DFT results

HSE06 with spin–orbit coupling predicts that holes in the valence band of Cu2BeSnTe4 [I-4] has a Seebeck coefficient at 900 K (doping 1e+18 per cm³) of 93 μV/K, a Seebeck coefficient at 900 K (doping 1e+19 per cm³) of 364 μV/K, a Seebeck coefficient at 900 K (doping 1e+20 per cm³) of 214 μV/K and a Seebeck coefficient at 900 K (doping 1e+21 per cm³) of 86 μV/K.

HSE06 with spin–orbit coupling gives electrons in ZnRh2O4 [Fd-3m] a Seebeck coefficient at 900 K (doping 1e+18 per cm³) of -722 μV/K, a Seebeck coefficient at 900 K (doping 1e+19 per cm³) of -524 μV/K, a Seebeck coefficient at 900 K (doping 1e+20 per cm³) of -328 μV/K and a Seebeck coefficient at 900 K (doping 1e+21 per cm³) of -147 μV/K.

HSE06 with spin–orbit coupling gives holes in the valence band of ZrSi2O6 [C2/c] a Seebeck coefficient at 900 K (doping 1e+18 per cm³) of 833 μV/K, a Seebeck coefficient at 900 K (doping 1e+19 per cm³) of 634 μV/K, a Seebeck coefficient at 900 K (doping 1e+20 per cm³) of 436 μV/K and a Seebeck coefficient at 900 K (doping 1e+21 per cm³) of 238 μV/K.

HSE06 with spin–orbit coupling predicts that holes in BeGeN2 [Pna21] has a Seebeck coefficient at 900 K (doping 1e+18 per cm³) of 753 μV/K, a Seebeck coefficient at 900 K (doping 1e+19 per cm³) of 555 μV/K, a Seebeck coefficient at 900 K (doping 1e+20 per cm³) of 359 μV/K and a Seebeck coefficient at 900 K (doping 1e+21 per cm³) of 176 μV/K.

HSE06 with spin–orbit coupling predicts that holes in the valence band of Ba3Se2S [Immm] has a Seebeck coefficient at 900 K (doping 1e+18 per cm³) of 742 μV/K, a Seebeck coefficient at 900 K (doping 1e+19 per cm³) of 544 μV/K, a Seebeck coefficient at 900 K (doping 1e+20 per cm³) of 348 μV/K and a Seebeck coefficient at 900 K (doping 1e+21 per cm³) of 169 μV/K.

r2SCAN with spin–orbit coupling predicts that electron transport in Ba2SmNbO6 [Fm-3m] has a Seebeck coefficient at 900 K (doping 1e+18 per cm³) of -768 μV/K, a Seebeck coefficient at 900 K (doping 1e+19 per cm³) of -570 μV/K, a Seebeck coefficient at 900 K (doping 1e+20 per cm³) of -371 μV/K and a Seebeck coefficient at 900 K (doping 1e+21 per cm³) of -175 μV/K.

r2SCAN with spin–orbit coupling predicts that holes in Cs2LiVS4 [Fddd] has a Seebeck coefficient at 900 K (doping 1e+18 per cm³) of 772 μV/K, a Seebeck coefficient at 900 K (doping 1e+19 per cm³) of 574 μV/K, a Seebeck coefficient at 900 K (doping 1e+20 per cm³) of 376 μV/K and a Seebeck coefficient at 900 K (doping 1e+21 per cm³) of 184 μV/K.

r2SCAN with spin–orbit coupling gives electron transport in BiTaF8 [P2_1/m] a Seebeck coefficient at 900 K (doping 1e+18 per cm³) of -768 μV/K, a Seebeck coefficient at 900 K (doping 1e+19 per cm³) of -570 μV/K, a Seebeck coefficient at 900 K (doping 1e+20 per cm³) of -372 μV/K and a Seebeck coefficient at 900 K (doping 1e+21 per cm³) of -174 μV/K.

r2SCAN with spin–orbit coupling gives holes in the valence band of ordered CuIn0.5Ga0.5TeSe [C2] (remark: The undoped crystal's own electrons and holes change the coefficient by 10 μV/K or more up to 10¹⁹ per cm³ at 600 K and up to 10¹⁹ at 900 K, and the second set's often at heavier doping and lower temperature too. Those values, of which some even have their sign reversed, hang on the gap, and on giving electrons and holes the same relaxation time. r2SCAN usually makes a gap too narrow. HSE06 gives these bands a gap of 0.84 eV) a Seebeck coefficient at 900 K (doping 1e+18 per cm³) of -108 μV/K, a Seebeck coefficient at 900 K (doping 1e+19 per cm³) of 169 μV/K, a Seebeck coefficient at 900 K (doping 1e+20 per cm³) of 270 μV/K and a Seebeck coefficient at 900 K (doping 1e+21 per cm³) of 130 μV/K.

r2SCAN with spin–orbit coupling gives electrons in NdScO3 [Pnma] a Seebeck coefficient at 900 K (doping 1e+18 per cm³) of -801 μV/K, a Seebeck coefficient at 900 K (doping 1e+19 per cm³) of -602 μV/K, a Seebeck coefficient at 900 K (doping 1e+20 per cm³) of -405 μV/K and a Seebeck coefficient at 900 K (doping 1e+21 per cm³) of -212 μV/K.

r2SCAN with spin–orbit coupling gives holes in the valence band of Cu2CdSiS4 [I-42m] a Seebeck coefficient at 900 K (doping 1e+18 per cm³) of 817 μV/K, a Seebeck coefficient at 900 K (doping 1e+19 per cm³) of 622 μV/K, a Seebeck coefficient at 900 K (doping 1e+20 per cm³) of 425 μV/K and a Seebeck coefficient at 900 K (doping 1e+21 per cm³) of 234 μV/K.

r2SCAN with spin–orbit coupling gives electrons in La3CuSiS7 [P63] a Seebeck coefficient at 900 K (doping 1e+18 per cm³) of -648 μV/K, a Seebeck coefficient at 900 K (doping 1e+19 per cm³) of -450 μV/K, a Seebeck coefficient at 900 K (doping 1e+20 per cm³) of -251 μV/K and a Seebeck coefficient at 900 K (doping 1e+21 per cm³) of -51 μV/K.